Compound, Symmetry, Theory, Formation energy referenced to the I-42d phases of CuInTe2 and LiInTe2 [meV per atom]
LiCuIn2Te4, I-4, CHGNet 0.3.0 (machine-learned potential), 0.029